CdI2-type magnesium iodide in P3̄m1, two-dimensional structure, 2 layers; DFT (LDA); ionisation energy: 6.71 eV